[r2SCAN meta-GGA] tetragonal Ba-Sc-Mg-Ir compound Ba2Sc8Mg3Ir5 (space group I4/mmm): volume = 22.8 Å³ per atom
[HSE06 hybrid DFT] layered perovskite TiLaKO4: formation energy = -3.10 eV per atom
[r2SCAN meta-GGA] hexagonal tantalum aluminum carbide TaAlC2 (space group P6_3/mmc): volume = 10.4 Å³ per atom
[r²SCAN+rVV10] monoclinic W2NbSe2S3Cl (space group Pm): shear modulus = 36 GPa, Young's modulus = 88 GPa
[r²SCAN+rVV10] triclinic Bi3AsO6 (space group P-1), (0 1 0)-oriented surface, against: water: semilocal ionisation energy = 6.02 eV, semilocal electron affinity = 3.31 eV
[HSE06 hybrid DFT] trigonal Bi5GdGe6Te15 (space group P31m): computed band gap = 1.28 eV
[r2SCAN meta-GGA] Ca3MgO (space group Pm-3m), (310) surface: surface energy = 0.72 J/m²
[r2SCAN meta-GGA] trigonal uranium zirconium carbide U4Zr5C9 (space group P-3m1), (10-16)-oriented surface: work function = 2.65 eV
[r2SCAN meta-GGA] cubic SnGe4Si3 (space group P-43m), (2 1 0)-oriented surface: surface energy = 1.09 J/m²
[r²SCAN+rVV10] cubic silver rhodium selenide AgRh2Se4 (space group Fd-3m): magnetic moment = 0.00 μB per atom
[r2SCAN meta-GGA] SrLaAlGeO6 (space group R3): formation energy = -3.05 eV per atom
[r2SCAN meta-GGA] trigonal Pt-Ag compound Pt8Ag (space group P-31m): magnetic moment = 0.00 μB per atom
[r2SCAN meta-GGA] tetragonal LiAsTeO6 (space group P4_2nm), (1 0 0)-oriented surface: ionization energy = 8.70 eV
[r2SCAN meta-GGA] rhombohedral cobalt nickel nitride CoNi6N (space group R-3), (0001)-oriented surface: surface energy = 2.00 J/m²
[r2SCAN meta-GGA] cubic nickel platinum zinc silicide NiPtZn3Si (space group F-43m): bulk modulus = 153 GPa
[r2SCAN meta-GGA] orthorhombic NiGe2O6 (space group Pnma), (1 0 0)-oriented surface, NSP calculation: surface energy = 1.08 J/m²
[r2SCAN meta-GGA] V4Ga2C3 (space group P63/mmc), (0001) surface (remark: on (0001), next to Ga): barrier to splitting adsorbed H2O in r2SCAN = 0.46 eV, transition-state energy for splitting H2O in r2SCAN = -0.01 eV, energy of H2O's fragments side by side in r2SCAN = -1.03 eV
[r2SCAN meta-GGA] rhombohedral beryllium gallium oxide BeGa2O4 (space group R-3), (13-41)-oriented surface: surface energy = 1.47 J/m²
[r2SCAN meta-GGA] tetragonal AlZn4AsS4 (space group I-4): density = 4.02 g/cm³, energy above competing phases = 29 meV/atom, cohesive energy = 3.30 eV/atom
[r2SCAN meta-GGA] hexagonal Zr-Pt compound ZrPt (space group P6_3/mmc): formation energy = -0.95 eV per atom; vs experiment: ZrPt (Cmcm): formation enthalpy = -190 kJ/mol
[HSE06 hybrid DFT] orthorhombic zinc beryllium selenide ZnBeSe2 (space group Pmc2_1): computed band gap = 3.52 eV
[r²SCAN+rVV10] RbReO4 (space group I41/a): magnetic moment = 0.00 μB per atom
[r2SCAN meta-GGA] Pt3Si (space group Cmcm): magnetic moment = 0.00 μB per atom
[r2SCAN meta-GGA] orthorhombic tantalum molybdenum gallium boride TaMo2Ga2B4 (space group Pmma): bulk modulus = 247 GPa
[HSE06 hybrid DFT] orthorhombic Ta2Al2KRbO6F6 (space group Imm2): computed least direct gap = 5.92 eV
[r2SCAN meta-GGA] Zr3Ta6PbSnC7 (space group P3m1): formation energy = -0.68 eV per atom
[r²SCAN+U] tetragonal manganese titanium tin oxide Mn2Ti3SnO12 (space group P-42_1m): density = 5.04 g/cm³, energy above competing phases = 32 meV/atom
[r²SCAN+rVV10] cubic potassium lithium antimonide KLi2Sb (space group Fm-3m): formation energy = -0.63 eV per atom
[r²SCAN+rVV10] trigonal ZnMgGe2Te5 (space group P3m1): formation energy = -0.23 eV per atom
[r²SCAN+D4] tetragonal niobium sulfide Nb4S (space group P4/nmm), (0 0 1)-oriented surface: surface energy = 0.27 J/m²
[r2SCAN meta-GGA] orthorhombic chromium gallium boride CrGaB (space group Cmcm), (0 1 0)-oriented surface: work function = 4.45 eV
[r2SCAN meta-GGA] Ag3BiF6 (space group P21/c): electronic permittivity by r2SCAN = 3.40